{"compound": "rhombohedral C5 Ge1 Si4", "space_group": "R3m, #160", "method": "PBEsol", "electron band mass [m₀]": 0.38}
{"compound": "monoclinic Hf1 O4 Zr1", "space_group": "Pc, #7", "method": "PBEsol", "electron band mass [m₀]": 1.87}
{"compound": "Ga3P2As", "space_group": "Cc", "system": "-3% biaxial strain in the (001) plane, other dimensions held", "method": "LDA", "remark": "doubtful", "electron band mass [m₀]": 0.37}
{"compound": "antifluorite Rb2Te", "space_group": "Fm-3m, #225", "method": "PBE", "electron band mass [m₀]": 0.30}
{"compound": "rhombohedral O6 Pb2 Ti1 Zr1", "space_group": "R3m, #160", "system": "-1% biaxial strain in the (0001) plane", "method": "mBJ", "electron band mass [m₀]": 1.64}
{"compound": "tetragonal ZrOS", "space_group": "P4/nmm, #129", "system": "+1.5% biaxial strain in the (001) plane, other dimensions held", "method": "PBEsol", "electron band mass [m₀]": 0.44}
{"compound": "monoclinic Ba1 Ca1 Hf1 O6 Zr1", "space_group": "Pm, #6", "system": "+3% uniaxial strain along [100], other dimensions held", "method": "r²SCAN", "electron band mass [m₀]": 0.78}
{"compound": "demicheleite-(Br) (BiSBr)", "system": "+1.5% uniaxial strain along [010]", "method": "PBE+D3(BJ)", "electron band mass [m₀]": 0.39}
{"compound": "monoclinic Mo3 Se12 W1", "space_group": "Pm, #6", "method": "r2SCAN+rVV10", "remark": "doubtful", "electron band mass [m₀]": 0.79}
{"compound": "trigonal S5 Se1 Sn3", "space_group": "P3m1, #156", "method": "r2SCAN+D3(BJ)-ATM+SOC", "electron band mass [m₀]": 0.38}
{"compound": "tetragonal Ge2 Hf1 O6 Ti1", "space_group": "P4/mmm, #123", "method": "r²SCAN", "electron band mass [m₀]": 0.28}
{"compound": "monoclinic Ge1 N2 O1 Si1", "space_group": "Cm, #8", "system": "-1% biaxial strain in the (001) plane", "method": "LDA", "electron band mass [m₀]": 0.46}
{"compound": "rhombohedral BaTiO3", "system": "-1.2% biaxial strain in the (0001) plane", "method": "LDA", "electron band mass [m₀]": 0.67, "observed": "unstrained BaTiO3 (phase not stated): electron mass 10 m_e (smallest effective mass, slightly oxygen-deficient)"}
{"compound": "As2 Se3", "system": "two-dimensional structure, on the lattice of As2S3", "method": "PBEsol", "electron band mass [m₀]": 0.92}
{"compound": "orthorhombic Ge1 O3 Ti1", "space_group": "Amm2, #38", "method": "PBE", "remark": "doubtful", "electron band mass [m₀]": 1.63}
{"compound": "beta-Ge3N4", "space_group": "P63/m", "system": "+2.4% biaxial strain in the (0001) plane, other dimensions held", "method": "WC", "electron band mass [m₀]": 0.20}
{"compound": "trigonal Cd1 Hg1 S4 Zn2", "space_group": "P3m1, #156", "method": "PBE", "electron band mass [m₀]": 0.11}
{"compound": "orthorhombic Hf1 O8 Ti1 Zr2", "space_group": "Pmm2, #25", "method": "PBE", "electron band mass [m₀]": 1.30}
{"compound": "tetragonal F6 K1 Rb1 Zn2", "space_group": "P4/mmm, #123", "method": "PBEsol", "electron band mass [m₀]": 0.43}
{"compound": "cubic Ba1 Ca1 O6 Ti1 Zr1", "space_group": "F-43m, #216", "system": "on the lattice of SrCaTiZrO6", "method": "TPSS", "electron band mass [m₀]": 0.60}
{"compound": "Sc2Y2AlN5", "space_group": "R3m", "method": "r2SCAN+rVV10", "electron band mass [m₀]": 0.26}
{"compound": "monoclinic Hf2 S6 Ti1", "space_group": "C2/m, #12", "system": "-2% biaxial strain in the (001) plane", "method": "LAK", "remark": "doubtful", "electron band mass [m₀]": 0.66}
{"compound": "tetragonal Ba1 O6 Pb1 Zr2", "space_group": "P4/mmm, #123", "method": "r2SCAN+rVV10", "electron band mass [m₀]": 0.87}
{"compound": "trigonal Ge2 Sb1 Sc1 Te5", "space_group": "P3m1, #156", "system": "+1% uniaxial strain along [11-20], other dimensions held", "method": "LDA", "electron band mass [m₀]": 0.27}
{"compound": "ZrTiO4", "space_group": "Pmn21", "method": "r²SCAN", "electron band mass [m₀]": 1.00}
{"compound": "rhombohedral Mg6 O7 Sn1", "space_group": "R-3m, #166", "method": "WC", "electron band mass [m₀]": 0.81}
{"compound": "matlockite (PbFCl)", "system": "at 1 GPa", "method": "r²SCAN", "electron band mass [m₀]": 0.43}
{"compound": "Al3As2Sb", "space_group": "Cm", "system": "+2% biaxial strain in the (001) plane", "method": "r²SCAN", "electron band mass [m₀]": 0.36}
{"compound": "trigonal C2 Si1 Ti1", "space_group": "P3m1, #156", "method": "PBEsol", "remark": "doubtful", "electron band mass [m₀]": 0.77}
{"compound": "rhombohedral Cd2 Mg2 O7 Zn3", "space_group": "R3m, #160", "method": "BLYP+D3", "remark": "doubtful: the gap is so narrow that the bands may be inverted", "electron band mass [m₀]": 0.16}
{"compound": "hexagonal Cd1 S2 Zn1", "space_group": "P63mc, #186", "method": "GLLB-SC", "electron band mass [m₀]": 0.18}
{"compound": "rhombohedral Al1 Cd1 In1 O4", "space_group": "R3m, #160", "method": "revPBE+D3", "electron band mass [m₀]": 0.23}